Simulation summary

- 4H-SiC, Pd_Si, on the hexagonal site of Si, net spin 1 μB at charge +1 and 2 μB at charge 0: DD-r2SCAN mass-weighted displacement ΔQ between charge states +1 and 0 0.75 amu^½ Å, largest atomic displacement between the +1 and 0 charge states 0.08 angstrom
- InGaZnO4 (P2/m), Si on Ga's site next to a vacancy of O, with its cations ordered, on the O site with 1 Ga + 3 In neighbours at a mean 2.15 Å, net spin 0 μB at charge +3 and 1 μB at charge +2: HSE06 hybrid DFT (remark: one charge is never the lowest (negative U); the pair isn't bound at some charges) mass-weighted displacement ΔQ between charge states +3 and +2 3.42 amu^½ Å, largest atomic displacement between the +3 and +2 charge states 0.17 angstrom
- monoclinic HfO2 (P21/c), Nb on Hf's site next to a vacancy of O, on the O site with 3 Hf neighbours at a mean 2.08 Å, net spin 0 μB at charge +3 and 1 μB at charge +2: HSE06 hybrid DFT (remark: the pair isn't bound at some charges) mass-weighted displacement ΔQ between charge states +3 and +2 2.45 amu^½ Å, largest atomic displacement between the +3 and +2 charge states 0.22 angstrom
- alpha-Al2O3 (R-3c), interstitial Ir, net spin 0 μB at charge -1 and 1 μB at charge -2: HISS (remark: the same atoms are lower as another defect) mass-weighted displacement ΔQ between charge states -1 and -2 9.17 amu^½ Å, largest atomic displacement between the -1 and -2 charge states 1.23 angstrom
- interstitial H in the SiO2/Si(110) interface region, 0.2 Å into the Si from interface 1, bonded to 1 Si at charge +1, bonded to 1 Si at charge -1: HSE06 hybrid DFT (remark: one site in one model; a metastable level; its depth differs with its charge; this method missed its lab check; includes rebonding) mass-weighted displacement ΔQ between charge states 0 and -1 8.5 amu^½ Å
- alpha-quartz SiO2, H_i–As_Si, net spin 1 μB at charge +1 and 0 μB at charge 0, in a metastable form at charge 0: r2SCAN meta-GGA (remark: one charge is never the lowest (negative U)) mass-weighted displacement ΔQ between charge states +1 and 0 4.20 amu^½ Å, largest atomic displacement between the +1 and 0 charge states 0.38 angstrom
- c-Si, Pd_Si, net spin 0 μB at charge 0 and 1 μB at charge -1: HISS (remark: the spin is unsure) mass-weighted displacement ΔQ between charge states 0 and -1 2.88 amu^½ Å, largest atomic displacement between the 0 and -1 charge states 0.17 angstrom
- monoclinic ZrO2 (P21/c), Hg on Zr's site, net spin 0 μB at charge +2 and 1 μB at charge +1: HSE06 hybrid DFT mass-weighted displacement ΔQ between charge states +2 and +1 2.88 amu^½ Å, largest atomic displacement between the +2 and +1 charge states 0.17 angstrom
- beta-Si3N4 (P63/m), Au on Si's site, net spin 1 μB at charge 0 and 0 μB at charge -1: r2SCAN meta-GGA (remark: the spin is unsure) mass-weighted displacement ΔQ between charge states 0 and -1 1.86 amu^½ Å, largest atomic displacement between the 0 and -1 charge states 0.15 angstrom
- wurtzite AlN, V_Al–Be_Al, net spin 0 μB at charge 0 and 1 μB at charge -1: HSE06 hybrid DFT (remark: the spin is unsure; may be a broken-symmetry spin state) mass-weighted displacement ΔQ between charge states 0 and -1 1.24 amu^½ Å, largest atomic displacement between the 0 and -1 charge states 0.15 angstrom
- wurtzite GaN (P63mc), interstitial Mo, net spin 2 μB at charge +2 and 1 μB at charge +1: HISS mass-weighted displacement ΔQ between charge states +2 and +1 5.35 amu^½ Å, largest atomic displacement between the +2 and +1 charge states 0.50 angstrom
- ordered Hf0.5Zr0.5O2 (Pc, no. 7), V_Zr, net spin 0 μB at charge -2 and 1 μB at charge -3, in a metastable form at charge -3: HISS (remark: one charge is never the lowest (negative U)) mass-weighted displacement ΔQ between charge states -2 and -3 5.56 amu^½ Å, largest atomic displacement between the -2 and -3 charge states 1.07 angstrom